Computed values

compound; space group; functional; result; experimental value
cesium metaarsenite (CsAsO₂); P2₁2₁2₁, #19; r²SCAN+rVV10; "density 4.30 g/cm³; energy above competing phases 7 meV/atom; cohesive energy 4.05 eV/atom"; -
β-gallium selenide; -; vdW-DF-cx; "density 5.02 g/cm³; energy above competing phases -66 meV/atom"; density 5.03 g/cm³ (hexagonal)
BaRh₄Sn₁₂; Im-3, #204; DFT (r2SCAN); "density 7.75 g/cm³; energy above competing phases 113 meV/atom; cohesive energy 4.00 eV/atom; states at Fermi level 0.60 per eV per atom"; -
α-NaFeO2; R-3m; DFT (r2SCAN); "density 4.37 g/cm³; cohesive energy 4.60 eV/atom"; NaFeO2 (phase not stated): density 4.05 g/cm³
LaIrH₂; Cmcm, #63; DFT (r2SCAN); "density 9.83 g/cm³; energy above competing phases 15 meV/atom; cohesive energy 4.64 eV/atom; states at Fermi level 0.14 per eV per atom"; -
AgHfF₅; I-4, #82; DFT-PBEsol; density 4.65 g/cm³; -
K5AuP2; P63/mmc; r²SCAN+rVV10; "density 2.98 g/cm³; energy above competing phases -20 meV/atom; cohesive energy 2.43 eV/atom"; -
Lu₃NiZn₃Ge₂; P-62m, #189; DFT (r2SCAN); "density 9.60 g/cm³; energy above competing phases -36 meV/atom; cohesive energy 3.99 eV/atom; states at Fermi level 0.32 per eV per atom"; -